Computed values

| crystal | symmetry | case | theory | remark | result |
|---|---|---|---|---|---|
| TlCaVBr6 | C2/c | - | r²SCAN+U+rVV10 | - | nearest-neighbour V–Br distance 2.56 Å; nearest-neighbour Ca–Br distance 2.87 Å; nearest-neighbour Tl–Br distance 3.23 Å |
| Rb4P2Se9 | C2/c | - | r²SCAN+rVV10 | - | B/G 1.99; longitudinal sound velocity vL 2.65 km s⁻¹; shear sound velocity 1.46 km s⁻¹; average sound velocity 1.62 km s⁻¹; T_Debye 152 K; minimum lattice contribution to the thermal conductivity 0.31 W/(m·K) |
| NdNi4B | P6/mmm | - | r²SCAN | - | ⟨V_Bader⟩(Nd) 17.3 Å³; ⟨V_Bader⟩(Ni) 12.6 Å³; ⟨V_Bader⟩(B) 7.8 Å³ |
| ScZrF6 | Fm-3m | - | r²SCAN | - | optical absorption per unit volume of a small spherical particle in water between 400 and 700 nm 0.41 μm²/μm³; optical absorption per unit volume of a small spherical particle in water between 700 and 1350 nm 12 μm²/μm³ |
| Hg3Br5F | P-1 | - | r²SCAN+rVV10 | - | n(Hg 5d) per atom summed over filled states 9.9; barycentre of the filled part of the Hg 5d band referenced to the valence band edge Ev -5.60 eV; n(Br 4p) per atom summed over filled states 5.5; barycentre of the filled part of the Br 4p band referenced to the valence band edge Ev -1.48 eV; n(F 2p) per atom summed over filled states 5.7; barycentre of the filled part of the F 2p band referenced to the valence band edge Ev -3.19 eV |
| Ca5N2S2 | C2/m | - | r²SCAN | - | electron effective mass me* at 8° from c 0.29 m₀; electron effective mass along b 0.44 m₀; electron effective mass at 8° from the normal to the bc plane 0.61 m₀ |
| Ag5Sb3 | Cmmm | - | r²SCAN | - | ε″ (interband, 0.5 eV) 76; ε″ (interband, 0.75 eV) 50; ε″ (interband, 1 eV) 49; ε″ (interband, 1.25 eV) 44; ε″ (interband, 1.5 eV) 31; ε″ (interband, 2 eV) 18 |
| HfSb | P2_13 | - | r²SCAN | - | second-order elastic constant C11 226 GPa; second-order elastic constant C12 62.9 GPa; second-order elastic constant C44 48.0 GPa |
| Ag2Ga2Te3S | C2 | - | r²SCAN+rVV10 shifted to the HSE06 gap | - | refractive index n (λ → ∞) 2.91; ε∞ 8.45; optical constant n at 589 nm 3.40; birefringence in the long-wavelength limit 0.050; optical birefringence at 589 nm 0.067; E_onset (direct absorption, α = 1/μm) 1.62 eV |
| PdSe2 | Pbcn | - | r²SCAN | - | ρλ along the worst axis 26.1 ×10⁻¹⁶ Ω m² |
| SmCu2O4 | C2/c | - | HSE | 4f levels left out | calculated smallest direct band-gap energy Eg,dir 1.89 eV |
| InNpI6 | C2 | neptunium-237 Mössbauer spectra | r²SCAN+rVV10 | - | isomeric shift of Np referred to NpAl2 26 mm/s |
| CuCoSe4 | P2_1/c | - | r²SCAN | - | absolute value of eQV_zz/h at the cobalt nucleus 21.7 MHz; highest ν_NQR(Co) 4.53 MHz |
| CuZn2Ga8 | P4/mmm | - | r²SCAN | - | ε″ (interband, 0.5 eV) 199; ε″ (interband, 0.75 eV) 108; ε″ (interband, 1 eV) 85; ε″ (interband, 1.25 eV) 56; ε″ (interband, 1.5 eV) 41; ε″ (interband, 2 eV) 26 |
| SrMgNiGa | R3m | - | r²SCAN | - | nearest-neighbour Ni–Ga distance 2.48 Å; nearest-neighbour Mg–Ni distance 2.66 Å; nearest-neighbour Sr–Mg distance 3.26 Å |
| HfNb3Ga2C2 | P3m1 | - | r²SCAN | - | calculated band gap with SOC 0.00 eV |
| MgGe2Br6 | C2/m | - | r²SCAN+rVV10 | - | intralayer electron effective mass 0.36 m₀; electron density-of-states effective mass 0.82 m₀; effective density of states in the conduction band at room temperature 1.9e+19 cm⁻³; energy separation to the next conduction band 0.31 eV; valence-band hole effective mass 1.5 m₀; hole eff. mass (in-plane) 1.2 m₀ |
| Ca3ErTi4O12 | Pm | - | r²SCAN+U | 4f levels left out | net magnetisation without the 4f contribution 1 μB per formula unit; magnetization excluding 4f moments 0.052 T; Fermi-level spin polarization in percent (4f moments excluded) 100 |
| NiRh2S4 | Imma | - | r²SCAN | - | ε″ (interband, 0.5 eV) 45; ε″ (interband, 0.75 eV) 40; ε″ (interband, 1 eV) 33; ε″ (interband, 1.25 eV) 25; ε″ (interband, 1.5 eV) 20; ε″ (interband, 2 eV) 14 |
| Ti3Ta2C4 | C2/m | - | r²SCAN | - | EFG tensor eigenvalue Vzz for Ta -23.4 ×10²¹ V/m²; EFG asymmetry parameter η at the Ta site 0.24; absolute value of eQV_zz/h at the tantalum nucleus 1791 MHz; highest ν_NQR(Ta) 382 MHz |
| Ba6RhAu2 | P2_1/c | - | r²SCAN | - | nearest-neighbour Ba–Rh distance 2.96 Å; nearest-neighbour Ba–Au distance 3.33 Å |
| Fe5Ni2 | I4/mmm | - | r²SCAN | - | unscreened free-carrier plasma energy ħω_p 6.23 eV; minimum principal-axis bare plasma energy ħω_p,min 5.81 eV; −ε1/ε2 at 633 nm 0.23; solar-weighted absorptance of an optically thick sample 36 %; VLT (10 nm film) 21 %; interband ε2 averaged over 800–2500 nm 25 |
| BaCa2Mg | P4mm | - | r²SCAN | - | mean atoms-in-molecules (AIM) charge on Ba 0.78 e; mean atoms-in-molecules (AIM) charge on Ca 0.44 e; mean atoms-in-molecules (AIM) charge on Mg -1.66 e |
| Ni5CuSi3 | P63/mcm | - | r²SCAN | - | ε″ (interband, 3 eV) 10; ε″ (interband, 5 eV) 8.9 |